{"compound": "AlGa2BN4", "space_group": "No. 8", "method": "DFT (LDA)", "electron effective mass [m_e]": 0.32}
{"compound": "ZnCd5S5Se", "space_group": "No. 3", "system": "+1.5% uniaxial strain along [001]", "method": "DFT (PBEsol)", "electron effective mass [m_e]": 0.11}
{"compound": "Y2GeSiO7", "space_group": "No. 8", "system": "+1.5% uniaxial strain along [001]", "method": "DFT (PBE)", "electron effective mass [m_e]": 0.49}
{"compound": "Mg4CBr4", "space_group": "No. 139", "system": "at 3 GPa", "method": "PBE+D3", "electron effective mass [m_e]": 0.15}